DFT results

crystal	symmetry	functional	result
TlCu2Br3	Cmcm	DFT-r2SCAN	volume 27 Å³ per atom
NaNbSiO5	Cc	DFT-r2SCAN	volume 12 Å³ per atom
NaNb₃S₆	P3̄1m	DFT-r2SCAN	density 3.94 g/cm³; energy above competing phases 47 meV/atom; cohesive energy 5.12 eV/atom; states at Fermi level 0.49 per eV per atom
ScAg₂Zn₃	P4/mmm	r2SCAN+rVV10	volume 16 Å³ per atom